First-principles data

## wurtzite Al0.67Sc0.33N(0001) capacitor with short-circuited Mo(110) electrodes, 8 cation planes thick, ordered alloy with zigzag chains of the rarer cation, bcc Mo strained to fit the film, abrupt single-domain model, with 1/3 N removed and 1/3 O added for each outermost cation at its top interface, polarized away from the top interface
LDA on r2SCAN+rVV10 geometries results
remark: not checked against measurements; includes any change in the interface's reconstruction
ΔE relative to the stoichiometric interface, N2 and O2 references at 0 K, uncorrected: -2.51 eV per N replaced

## scission of a ring bond in cyclo[CCCHCHCCHCHCH]*, yielding CHCHCCCHCHCCH*, on Rh(100)
RPBE//rev-vdW-DF2 results
remark: not checked against measurements
reaction energy relative to isolated adsorbed species, without coadsorbate interactions: -1.14 eV

## MoCl4 adsorbate on a tetragonal MoSi2(112) slab with Si termination and a pre-existing I adlayer of 5.6 atoms nm⁻², surface cell area 1.24 nm²
RPBE//rev-vdW-DF2 results
remark: the same calculation in rev-vdW-DF2 missed its lab check on clean surfaces; the surface itself rearranges; the layer rearranges into a higher form than its reference, and a lower one may exist; it may split as it lands; the search may have missed a lower arrangement of the layer
change in adsorption energy relative to the clean surface (positive = weaker binding): 3.36 eV

## reaction Ir(CH2CHCHCH2)(Cp)* → Ir(Cp)* + CH2CHCHCH2* on Ir(111) precovered with 7.4 O per nm², surface cell area 1.61 nm²
rev-vdW-DF2 results
remark: DFT didn't follow the whole path
transition-state Ir–C bond length for the bond being broken: 2.17 Å
absolute value of the transition-state imaginary frequency, frozen slab: 148 1/cm
transition-state net Bader charge of the adsorbate: 1.26 e
ΔE_ZPE‡ for the forward reaction: 0.03 eV